First-principles data

When a surface O atom (bonded to 3 W, and to Al of the adsorbate; 0.2 Å above the adsorbate-free surface's top heavy atom; one of 2 alike) beside the adsorbed product of the step AlMe3 → AlMe2* + Me* on W(110), with half a layer of O in threefold hollows (2×1) (coverage 0.88 per nm²) is calculated with r²SCAN+rVV10 (remark: the product may have lower forms), the shortest O–W bond length is 2.08 angstrom, the max. O-W bond distance is 2.24 angstrom and the d(O–Al_ads) is 1.89 angstrom.